Calculated properties

amorphous InGaZnO4 of low density (5.53 g/cm³), O atom (bonded to 2 In and 2 Ga; 3.28 Å from the defect) at an O vacancy with one H 2.6 Å away (charge -1; as H on metal; the missing O was bonded to 2 In and 1 Zn; the metals nearest to the vacant site are In at 1.5 Å, In at 1.9 Å, Zn at 3.3 Å, Zn at 3.4 Å and Zn at 3.5 Å)
functional: DFT (r2SCAN)
remark: such values missed their lab check; a learned potential made the glass; the structure isn't a minimum in HSE06; metals trap two of the electrons, and in HSE06 such forms are almost never as stable as charge +1
quadrupole coupling C_Q of ¹⁷O: 2.28 MHz
field-gradient asymmetry η: 0.78

amorphous In-Ga-Zn oxide (In:Ga:Zn = 2:1:1), O atom (bonded to 3 In at 2.12 to 2.20 Å), defect-free, quenched sample 8
functional: HSE06 on r2SCAN geometries
remark: such values missed their lab check; a learned potential made the glass
quadrupole coupling C_Q of ¹⁷O: 5.07 MHz